Simulation summary

FeCdO₂ (I4₁22, tetragonal)
functional: DFT-PBE
remark: doubtful: the cell and its end members may not have kept one structure
mixing energy relative to FeO and CdO in the P42/mmc structure: -45.29 meV per atom